a-InGaZnO (In:Ga:Zn = 3:1:1), In atom (bonded to 5 O; to 6 O without the defect; 2.65 Å from the defect) at interstitial H (charge +1; as a hydroxyl; nearest metals Zn at 2.3 Å, Zn at 2.5 Å, In at 2.6 Å, In at 2.8 Å and In at 2.8 Å) by DFT-r2SCAN (remark: not checked against measurements; a learned potential made the glass; includes a lasting rearrangement of the glass; without the cell's charged background, about 0.2 eV higher per unit of positive charge; with the core hole its sign may differ) → initial-state In 1s core-level shift (CLS) from the mean In binding energy in the defect-free film 0.18 eV, initial-state In 1s core-level binding energy shift relative to the same atom in the defect-free structure 0.10 eV
a-InGaZnO (In:Ga:Zn = 2:3:1), In atom (bonded to 5 O; 2.75 Å from the defect) at interstitial H (charge -1; as a hydroxyl; nearest metals Ga at 2.3 Å, Ga at 2.4 Å, In at 2.7 Å, In at 2.8 Å and In at 3.0 Å) by DFT-r2SCAN (remark: not checked against measurements; a learned potential made the glass; metals trap two of the electrons, and in HSE06 such forms are almost never as stable as charge +1; includes a lasting rearrangement of the glass; without the cell's charged background, about 0.2 eV higher per unit of positive charge; with the core hole its sign may differ) → initial-state In 1s core-level shift (CLS) from the mean In binding energy in the defect-free film -0.06 eV, initial-state In 1s core-level binding energy shift relative to the same atom in the defect-free structure -0.05 eV
amorphous In-Ga oxide (In:Ga = 1:1), In atom (bonded to 6 O; 3.16 Å from the defect) at interstitial H (charge +1; as a hydroxyl; nearest metals Ga at 2.5 Å, In at 2.7 Å, In at 2.7 Å, Ga at 2.8 Å and In at 3.1 Å) by DFT-r2SCAN (remark: not checked against measurements; a learned potential made the glass; without the cell's charged background, about 0.2 eV higher per unit of positive charge; with the core hole its sign may differ) → initial-state In 1s core-level shift (CLS) from the mean In binding energy in the defect-free film -0.38 eV, initial-state In 1s core-level binding energy shift relative to the same atom in the defect-free structure 0.02 eV
a-InGaZnO (In:Ga:Zn = 4:2:3), In atom (bonded to 5 O; 2.58 Å from the defect) at an O vacancy holding one H (charge -1; as H on metal; the missing O was bonded to 2 In and 1 Ga; nearest metals In at 1.8 Å, In at 1.8 Å, Ga at 2.1 Å, In at 3.1 Å and Ga at 3.2 Å) by DFT-r2SCAN (remark: not checked against measurements; a learned potential made the glass; it may ionize in a larger cell; metals trap two of the electrons, and in HSE06 such forms are almost never as stable as charge +1; without the cell's charged background, about 0.2 eV higher per unit of positive charge; with the core hole its sign may differ) → initial-state In 1s core-level shift (CLS) from the mean In binding energy in the defect-free film 0.20 eV, initial-state In 1s core-level binding energy shift relative to the same atom in the defect-free structure 0.13 eV
amorphous InZnO_x (In/Zn = 2/1), In atom (bonded to 5 O; 3.59 Å from the defect) at an O vacancy (charge +2; the missing O was bonded to 3 In and 1 Zn; nearest metals In at 2.3 Å, In at 2.5 Å, In at 2.6 Å, In at 2.8 Å and Zn at 2.9 Å) by DFT-r2SCAN (remark: not checked against measurements; a learned potential made the glass; includes a lasting rearrangement of the glass; without the cell's charged background, about 0.2 eV higher per unit of positive charge; with the core hole its sign may differ) → initial-state In 1s core-level shift (CLS) from the mean In binding energy in the defect-free film -0.02 eV, initial-state In 1s core-level binding energy shift relative to the same atom in the defect-free structure -0.03 eV
amorphous InZnO_x (In/Zn = 1/2), In atom (bonded to 6 O; 3.73 Å from the defect) at an O vacancy with one H 2.5 Å away (charge -1; as H on metal; the missing O was bonded to 1 In and 3 Zn; the metals nearest to the vacant site are In at 1.6 Å, Zn at 1.8 Å, Zn at 1.8 Å, Zn at 2.1 Å and In at 3.4 Å) by DFT-r2SCAN (remark: not checked against measurements; a learned potential made the glass; it may ionize in a larger cell; metals trap two of the electrons, and in HSE06 such forms are almost never as stable as charge +1; without the cell's charged background, about 0.2 eV higher per unit of positive charge; with the core hole its sign may differ) → initial-state In 1s core-level shift (CLS) from the mean In binding energy in the defect-free film -0.27 eV, initial-state In 1s core-level binding energy shift relative to the same atom in the defect-free structure -0.06 eV
amorphous InZnO_x (In/Zn = 5/1), In atom (neighbours O at 2.17, 2.17, 2.17, 2.18, 2.20 and 2.23 Å; nearest metal In at 3.06 Å; 3.67 Å from the defect) at an O vacancy (charge +2; the missing O was bonded to 3 In; nearest metals In at 2.3 Å, In at 2.5 Å, In at 3.0 Å, In at 3.6 Å and In at 3.7 Å) by DFT-r2SCAN (remark: not checked against measurements; a learned potential made the glass; includes a lasting rearrangement of the glass; without the cell's charged background, about 0.2 eV higher per unit of positive charge; with the core hole its sign may differ) → initial-state In 1s core-level shift (CLS) from the mean In binding energy in the defect-free film -0.13 eV, initial-state In 1s core-level binding energy shift relative to the same atom in the defect-free structure -0.40 eV
a-InGaZnO (In:Ga:Zn = 2:1:3), In atom (bonded to 6 O; 2.52 Å from the defect) at interstitial H (charge -1; as a hydroxyl; nearest metals Zn at 2.5 Å, In at 2.5 Å, Zn at 2.5 Å, Zn at 2.6 Å and In at 2.7 Å) by DFT-r2SCAN (remark: not checked against measurements; a learned potential made the glass; it may ionize in a larger cell; metals trap two of the electrons, and in HSE06 such forms are almost never as stable as charge +1; without the cell's charged background, about 0.2 eV higher per unit of positive charge; with the core hole its sign may differ) → initial-state In 1s core-level shift (CLS) from the mean In binding energy in the defect-free film 0.30 eV, initial-state In 1s core-level binding energy shift relative to the same atom in the defect-free structure 0.22 eV
a-InGaZnO (In:Ga:Zn = 3:1:2), In atom (bonded to 6 O; 2.79 Å from the defect) at interstitial H (charge +1; as a hydroxyl; nearest metals Zn at 2.4 Å, In at 2.5 Å, Zn at 2.7 Å, In at 2.8 Å and Ga at 2.8 Å) by DFT-r2SCAN (remark: not checked against measurements; a learned potential made the glass; without the cell's charged background, about 0.2 eV higher per unit of positive charge; with the core hole its sign may differ) → initial-state In 1s core-level shift (CLS) from the mean In binding energy in the defect-free film -0.13 eV, initial-state In 1s core-level binding energy shift relative to the same atom in the defect-free structure 0.36 eV
In2O3 in the amorphous phase, In atom (bonded to 4 O; 3.77 Å from the defect) at an O vacancy (charge 0; the missing O was bonded to 3 In; nearest metals In at 1.8 Å, In at 2.0 Å, In at 2.6 Å, In at 3.5 Å and In at 3.8 Å) by DFT-r2SCAN (remark: not checked against measurements; a learned potential made the glass; the structure isn't a minimum in HSE06; with the core hole its sign may differ) → initial-state In 1s core-level shift (CLS) from the mean In binding energy in the defect-free film -0.03 eV, initial-state In 1s core-level binding energy shift relative to the same atom in the defect-free structure 0.15 eV
amorphous InGaO_x (In/Ga = 2/1), In atom (bonded to 6 O; 3.35 Å from the defect) at an O vacancy (charge 0; the missing O was bonded to 3 In; nearest metals In at 1.7 Å, In at 2.0 Å, In at 2.2 Å, In at 3.2 Å and In at 3.3 Å) by DFT-r2SCAN (remark: not checked against measurements; a learned potential made the glass; with the core hole its sign may differ) → initial-state In 1s core-level shift (CLS) from the mean In binding energy in the defect-free film 0.39 eV, initial-state In 1s core-level binding energy shift relative to the same atom in the defect-free structure 0.14 eV
amorphous In-Zn oxide (In:Zn = 1:5), In atom (bonded to 5 O; 2.50 Å from the defect) at interstitial H (charge +1; as a hydroxyl; nearest metals In at 2.5 Å, Zn at 2.5 Å, Zn at 2.6 Å, Zn at 2.8 Å and Zn at 2.8 Å) by DFT-r2SCAN (remark: not checked against measurements; a learned potential made the glass; includes a lasting rearrangement of the glass; without the cell's charged background, about 0.2 eV higher per unit of positive charge; with the core hole its sign may differ) → initial-state In 1s core-level shift (CLS) from the mean In binding energy in the defect-free film 0.35 eV, initial-state In 1s core-level binding energy shift relative to the same atom in the defect-free structure 0.32 eV
amorphous InGaO_x (In/Ga = 1/2), In atom (bonded to 5 O; to 6 O without the defect; 2.20 Å from the defect) at an O vacancy (charge 0; the missing O was bonded to 2 In and 2 Ga; nearest metals Ga at 1.5 Å, In at 1.8 Å, In at 2.2 Å, Ga at 2.5 Å and Ga at 3.7 Å) by DFT-r2SCAN (remark: not checked against measurements; a learned potential made the glass; with the core hole its sign may differ) → initial-state In 1s core-level shift (CLS) from the mean In binding energy in the defect-free film 0.23 eV, initial-state In 1s core-level binding energy shift relative to the same atom in the defect-free structure 0.50 eV
amorphous In-Ga-Zn oxide (In:Ga:Zn = 1:2:1), In atom (bonded to 6 O; 2.66 Å from the defect) at interstitial H (charge -1; as a hydroxyl; nearest metals Zn at 2.3 Å, Ga at 2.6 Å, In at 2.7 Å, In at 2.7 Å and In at 2.8 Å) by DFT-r2SCAN (remark: not checked against measurements; a learned potential made the glass; metals trap two of the electrons, and in HSE06 such forms are almost never as stable as charge +1; includes a lasting rearrangement of the glass; without the cell's charged background, about 0.2 eV higher per unit of positive charge; with the core hole its sign may differ) → initial-state In 1s core-level shift (CLS) from the mean In binding energy in the defect-free film 0.00 eV, initial-state In 1s core-level binding energy shift relative to the same atom in the defect-free structure 0.32 eV
a-InGaZnO (In:Ga:Zn = 10:1:1), In atom (bonded to 5 O; 3.30 Å from the defect) at an O vacancy (charge +2; the missing O was bonded to 3 In; nearest metals In at 1.8 Å, In at 2.4 Å, In at 2.5 Å, In at 3.2 Å and In at 3.3 Å) by DFT-r2SCAN (remark: not checked against measurements; a learned potential made the glass; without the cell's charged background, about 0.2 eV higher per unit of positive charge; with the core hole its sign may differ) → initial-state In 1s core-level shift (CLS) from the mean In binding energy in the defect-free film 0.25 eV, initial-state In 1s core-level binding energy shift relative to the same atom in the defect-free structure 0.17 eV
a-InGaZnO (In:Ga:Zn = 5:1:6), In atom (bonded to 5 O; 3.55 Å from the defect) at interstitial H (charge -1; as H on metal; nearest metals Zn at 1.6 Å, Zn at 1.7 Å, In at 3.1 Å, In at 3.4 Å and Zn at 3.4 Å) by DFT-r2SCAN (remark: not checked against measurements; a learned potential made the glass; usually not the lowest form at this charge; includes a lasting rearrangement of the glass; without the cell's charged background, about 0.2 eV higher per unit of positive charge; with the core hole its sign may differ) → initial-state In 1s core-level shift (CLS) from the mean In binding energy in the defect-free film 0.11 eV, initial-state In 1s core-level binding energy shift relative to the same atom in the defect-free structure -0.23 eV
amorphous In-Ga oxide (In:Ga = 1:5), In atom (neighbours O at 2.03, 2.07, 2.08, 2.14 and 2.32 Å; nearest metal Ga at 2.99 Å; 2.76 Å from the defect) at interstitial H (charge +1; as a hydroxyl; nearest metals Ga at 2.5 Å, Ga at 2.6 Å, In at 2.8 Å, Ga at 2.8 Å and In at 2.9 Å) by DFT-r2SCAN (remark: not checked against measurements; a learned potential made the glass; without the cell's charged background, about 0.2 eV higher per unit of positive charge; with the core hole its sign may differ) → initial-state In 1s core-level shift (CLS) from the mean In binding energy in the defect-free film 0.27 eV, initial-state In 1s core-level binding energy shift relative to the same atom in the defect-free structure 0.45 eV
a-InGaZnO (In:Ga:Zn = 3:2:1), In atom (bonded to 5 O and 1 H; to 6 O without the defect; 2.36 Å from the defect) at an O vacancy holding one H (charge +1; as H on metal; the missing O was bonded to 3 In; nearest metals In at 2.0 Å, In at 2.5 Å, In at 3.2 Å, In at 3.3 Å and Ga at 3.5 Å) by DFT-r2SCAN (remark: not checked against measurements; a learned potential made the glass; without the cell's charged background, about 0.2 eV higher per unit of positive charge; with the core hole its sign may differ) → initial-state In 1s core-level shift (CLS) from the mean In binding energy in the defect-free film -0.22 eV, initial-state In 1s core-level binding energy shift relative to the same atom in the defect-free structure 0.24 eV
amorphous InGaZnO4 with a low mass density of 5.24 g cm⁻³, In atom (bonded to 4 O; to 5 O without the defect; 2.10 Å from the defect) at an O vacancy with one H 2.3 Å away (charge +1; as H on metal; the missing O was bonded to 1 In, 1 Ga and 1 Zn; the metals nearest to the vacant site are In at 2.1 Å, Zn at 2.4 Å, Ga at 3.3 Å, In at 3.5 Å and Zn at 3.7 Å) by DFT-r2SCAN (remark: not checked against measurements; a learned potential made the glass; includes a lasting rearrangement of the glass; without the cell's charged background, about 0.2 eV higher per unit of positive charge; with the core hole its sign may differ) → initial-state In 1s core-level shift (CLS) from the mean In binding energy in the defect-free film 0.49 eV, initial-state In 1s core-level binding energy shift relative to the same atom in the defect-free structure 0.44 eV
amorphous In-Ga-Zn oxide (In:Ga:Zn = 5:1:3), In atom (bonded to 6 O; 2.78 Å from the defect) at an O vacancy with one H 3.0 Å away (charge -1; as H on metal; the missing O was bonded to 1 Ga and 2 Zn; the metals nearest to the vacant site are Ga at 1.6 Å, Zn at 1.7 Å, Zn at 2.0 Å, Zn at 3.0 Å and Zn at 3.2 Å) by DFT-r2SCAN (remark: not checked against measurements; a learned potential made the glass; it may ionize in a larger cell; metals trap two of the electrons, and in HSE06 such forms are almost never as stable as charge +1; without the cell's charged background, about 0.2 eV higher per unit of positive charge; with the core hole its sign may differ) → initial-state In 1s core-level shift (CLS) from the mean In binding energy in the defect-free film -0.01 eV, initial-state In 1s core-level binding energy shift relative to the same atom in the defect-free structure 0.03 eV
amorphous In-Ga-Zn oxide (In:Ga:Zn = 2:1:2), In atom (bonded to 6 O; to 5 O without the defect; 2.65 Å from the defect) at interstitial H (charge -1; as a hydroxyl; nearest metals In at 2.7 Å, Zn at 2.7 Å, Zn at 2.7 Å, Ga at 2.9 Å and Zn at 3.0 Å) by DFT-r2SCAN (remark: not checked against measurements; a learned potential made the glass; metals trap two of the electrons, and in HSE06 such forms are almost never as stable as charge +1; includes a lasting rearrangement of the glass; without the cell's charged background, about 0.2 eV higher per unit of positive charge; with the core hole its sign may differ) → initial-state In 1s core-level shift (CLS) from the mean In binding energy in the defect-free film -0.22 eV, initial-state In 1s core-level binding energy shift relative to the same atom in the defect-free structure -0.38 eV
amorphous InGaO_x (In/Ga = 3/1), In atom (bonded to 5 O; to 6 O without the defect; 2.77 Å from the defect) at an O vacancy holding one H (charge +1; as H on metal; the missing O was bonded to 4 In; nearest metals In at 1.9 Å, In at 2.3 Å, In at 2.6 Å, In at 2.8 Å and In at 3.3 Å) by DFT-r2SCAN (remark: not checked against measurements; a learned potential made the glass; without the cell's charged background, about 0.2 eV higher per unit of positive charge; with the core hole its sign may differ) → initial-state In 1s core-level shift (CLS) from the mean In binding energy in the defect-free film 0.47 eV, initial-state In 1s core-level binding energy shift relative to the same atom in the defect-free structure 0.07 eV
a-InGaZnO (In:Ga:Zn = 1:4:1), In atom (bonded to 5 O; 3.07 Å from the defect) at interstitial H (charge +1; as a hydroxyl; nearest metals Ga at 2.4 Å, Ga at 2.4 Å, Ga at 2.7 Å, In at 3.1 Å and Ga at 3.1 Å) by DFT-r2SCAN (remark: not checked against measurements; a learned potential made the glass; without the cell's charged background, about 0.2 eV higher per unit of positive charge; with the core hole its sign may differ) → initial-state In 1s core-level shift (CLS) from the mean In binding energy in the defect-free film 0.22 eV, initial-state In 1s core-level binding energy shift relative to the same atom in the defect-free structure 0.23 eV
a-InGaZnO (In:Ga:Zn = 4:1:1), In atom (bonded to 5 O; 2.83 Å from the defect) at interstitial H (charge -1; as a hydroxyl; nearest metals In at 2.6 Å, In at 2.7 Å, In at 2.8 Å, Zn at 3.2 Å and In at 3.2 Å) by DFT-r2SCAN (remark: not checked against measurements; a learned potential made the glass; it may ionize in a larger cell; metals trap two of the electrons, and in HSE06 such forms are almost never as stable as charge +1; without the cell's charged background, about 0.2 eV higher per unit of positive charge; with the core hole its sign may differ) → initial-state In 1s core-level shift (CLS) from the mean In binding energy in the defect-free film 0.34 eV, initial-state In 1s core-level binding energy shift relative to the same atom in the defect-free structure -0.06 eV